DFT results

TiNbO4 (Pmn21) was studied in r2SCAN (remark: doubtful), where its DOS within ~0.4 eV of EF equals 0.408 states/eV per atom. Within PBEsol, NiAgCo (P3m1) (remark: doubtful) is found to have a DOS within ~0.4 eV of EF of 1.112 states/eV per atom and a largest local magnetic moment (spin contribution) of 1.732 μ_B. Within r2SCAN, Pd3YN2I2 (Cc) ((001) in-plane biaxial strain of -4.5%) is found to have a DOS within ~0.4 eV of EF of 0.390 states/eV per atom. WTi3Si8 (Amm2) was studied in PBE, where its DOS within ~0.4 eV of EF equals 0.484 states/eV per atom. Within LDA, Hf2ZrC3 (Cmmm) is found to have a DOS within ~0.4 eV of EF of 0.146 states/eV per atom. PdN6H12O4 (C2/m) (using the NiN6H12O4 cell parameters) was studied in rev-vdW-DF2 (remark: doubtful: the cells may be in different spin or electronic states, so their differences needn't come from the stated change), where its DOS within ~0.4 eV of EF equals 0.263 states/eV per atom. Within LDA, Ga6N3P2As (P3m1) is found to have a DOS within ~0.4 eV of EF of 0.074 states/eV per atom. Within LDA, Sn2Co3Ag3 (R3m) (spin-unpolarized) is found to have a DOS within ~0.4 eV of EF of 1.025 states/eV per atom.